With r2SCAN, we obtain for BaZn2Al6 (P4/mmm) an electronic density of states at the Fermi level N(E_F) of 0.33 per eV per atom. Calculations on Sc11Ga4Al9 (Cmmm) with r2SCAN yield an electronic density of states at the Fermi level N(E_F) of 0.36 per eV per atom. With r2SCAN+rVV10, we obtain for ordered Mg0.2Hg0.8Se (I-4m2) an electronic density of states at the Fermi level N(E_F) of 0.002 per eV per atom. Calculations on Ni8Ga2B (Immm) with r2SCAN yield an electronic density of states at the Fermi level N(E_F) of 0.59 per eV per atom.